Calculations on a B atom (bonded to 3 H, and to O of the surface) of intact adsorbed BH3 on hydroxylated monoclinic HfO2(-111), with 2.3 terminal OH and 2.3 bridging OH per nm² (coverage 0.76 per nm²) with HSE06 ΔSCF on r²SCAN+rVV10 geometries (remark: not checked against measurements) yield a boron 1s core-electron binding energy shift (ΔCEBE) from B bonded to 3 H in gaseous BH₃ of -3.18 eV.
With HSE06 on r²SCAN geometries, we obtain for the recoil ejection of F from the surface of α-cristobalite SiO₂(101) with 4.9 single silanols per nm² after addition of 0.6 HF per nm² (PKA: F with 1 F–Si bond to the surface, depth from topmost atom: 1.62 Å, direction: outward normal, cell: 1.63 nm², temperature: 0 K) (remark: not checked against measurements) an unrelaxed removal energy of neutral F (all atoms fixed) of 7.01 eV.